Computed values

Q: What does DFT (LDA) give for ScRbGeBr6 [P312, trigonal]?
A: The calculated energy band gap is 2.70 eV.

Task: estimate the DFT-PBEsol result for Pb3S2Br2 [C2/m, monoclinic] (remark: doubtful).
Answer: static ε_r 35.7

Task: estimate the r²SCAN+SOC result for PtSrGe3 [Fmm2, orthorhombic].
Answer: average volume per atom 20.6 Å³ per atom

Q: What does DFT-PBEsol give for BiSbSiO5 [Cm, monoclinic]?
A: The ε_∞ (isotropic average) is 4.931 and the orientationally averaged refractive index in the long-wavelength limit is 2.220.

Task: estimate the DFT-HSE06 result for CdMg3O4 [Imm2, orthorhombic].
Answer: calculated direct gap E_g,dir 3.616 eV

Task: estimate the DFT-PBEsol result for Zn2Cd3S3Se2 [R3m, rhombohedral].
Answer: average volume per atom 23.8 Å³ per atom

Q: What does DFT-HSE06 give for rhombohedral TiBaO3 (at 16 GPa)?
A: The calculated direct gap E_g,dir is 3.439 eV.
When TiBaO3 (tetragonal, P4mm) at ambient pressure is measured, the smallest direct gap is 3.05 eV (single crystal, 298 K, from k^2 extrapolation, optical absorption edge).

Q: What does DFT-r2SCAN give for Cd3HgSTe3 [P3m1, trigonal]?
A: The formation energy from the elements is -0.50 eV/atom.

Task: estimate the DFT-HSE06 result for Ti4Zn [I4/mmm] (+2.4% biaxial strain in the (100) plane, other dimensions held).
Answer: lowest optical phonon frequency at Γ (imaginary shown as negative) 142.2 cm-1

Q: What does DFT-r2SCAN give for AlInAsSb [P2221, orthorhombic] (remark: without LO-TO splitting)?
A: The highest optical phonon frequency at Γ is 330 cm-1.

Task: estimate the PET-OMAD-S (machine-learned potential) result for Be2Cd2S3Se [Amm2, orthorhombic].
Answer: average volume per atom 19.6 Å³ per atom

Q: What does BLYP give for Al2Os2LaB [P4/mmm, tetragonal]?
A: The calculated energy band gap is 0.00 eV.

Q: What does DFT-r2SCAN give for ZnCdMg2Te2Se2 [Pmm2, orthorhombic]?
A: The static ε_r is 8.8.

Q: What does DFT-r2SCAN give for Pt2Hf [Cmcm, orthorhombic]?
A: The average volume per atom is 17.1 Å³ per atom.

Q: What does DFT-r2SCAN give for NbLaSr2O6 [I4/m, tetragonal] (remark: without LO-TO splitting)?
A: The highest optical phonon frequency at Γ is 782 cm-1.

Task: estimate the rVV10 result for PtWZrS6 [P3m1, trigonal].
Answer: average volume per atom 20.4 Å³ per atom

Q: What does DFT-r2SCAN give for FePd3Mn4 [P4/mmm, tetragonal]?
A: The DOS near E_F (about ±0.2 eV) is 0.466 states/eV per atom, the spin polarisation of the electronic states near the Fermi level is -41.11 % and the largest atomic spin magnetic moment is 4.221 μ_B.

Q: What does DFT-PBEsol give for Al4GaN5 [R3m, rhombohedral]?
A: The effective mass of electrons is 0.38 m₀.

Q: What does PET-MAD-S 1.6 (machine-learned potential) give for TiCs2Se3 [Cmcm, orthorhombic] ((010) in-plane biaxial strain of +1%)?
A: The lowest optical phonon frequency at Γ (imaginary shown as negative) is 34.51 cm-1.

Task: estimate the DFT-HSE06 result for TaAu3SSe3 [R3m, rhombohedral].
Answer: average volume per atom 28.0 Å³ per atom

Q: What does DFT (LDA) give for K2LiF3 [C2/c] (remark: doubtful: it includes the strain energy of another functional's geometry)?
A: The alloy formation enthalpy from the Fm-3m parent compounds KF and LiF is 121.9 meV atom⁻¹.

Q: What does PET-MAD-S 1.6+D3(BJ) (machine-learned potential) give for chalcopyrite MgSiN2 [I-42d] (at 20 GPa)?
A: The lowest optical phonon frequency at Γ (imaginary shown as negative) is 316.9 cm-1, the average lattice thermal conductivity at room temperature is 67.83 W m-1 K-1, the κ_L perpendicular to c at room temperature is 70.95 W m-1 K-1, the c-axis κ_lat at room temperature is 61.57 W m-1 K-1 and the Tr(κ_L)/3 at room temperature with zero isotopic mass variance is 71.75 W m-1 K-1.
In experiments on MgSiN2 (Pna21) at ambient pressure, the thermal conductivity is 23 W/(m K) (ceramic, 300 K).

Task: estimate the r²SCAN+D3(BJ)-ATM result for La6AsP3 [Cm, monoclinic].
Answer: average volume per atom 32.3 Å³ per atom

Q: What does DFT (LDA) give for SnGe4C [P3m1, trigonal]?
A: The average volume per atom is 20.7 Å³ per atom.

Task: estimate the DFT-HSE06 result for Be2CdS2Se [Imm2, orthorhombic].
Answer: calculated direct gap E_g,dir 2.647 eV

Task: estimate the RPA@r²SCAN result for D019 Ir3W.
Answer: formation energy from the elements -0.38 eV/atom

Task: estimate the PET-MAD-S 1.6 (machine-learned potential) result for In2GaP3 [Cmc21] (remark: without LO-TO splitting).
Answer: highest optical phonon frequency at Γ 360 cm-1

Q: What does rev-vdW-DF2 give for Ti4Rh3Au5 [C2/m]?
A: The DOS near E_F (about ±0.4 eV) is 1.048 states/eV per atom.

Task: estimate the optB86b-vdW result for La2S2Se [Immm, orthorhombic] (remark: doubtful: it includes the strain energy of another functional's geometry).
Answer: formation energy from the elements -2.19 eV/atom

Q: What does BLYP give for MgLi2Cl4 [Cmmm, orthorhombic] (remark: doubtful: it includes the strain energy of another functional's geometry)?
A: The formation energy from the elements is -1.94 eV/atom.

Q: What does DFT-HSE06 give for MgCdCaSi2 [I-4m2, tetragonal]?
A: The lowest optical phonon frequency at Γ (imaginary shown as negative) is 65.86 cm-1.

Task: estimate the PBEsol+DMFT result for NiCrBaAs2 [I-4m2, tetragonal].
Answer: largest paramagnetic-state d-shell local moment at long times 2.230 μ_B and maximum short-time (τ = 0) d-shell moment 2.946 μ_B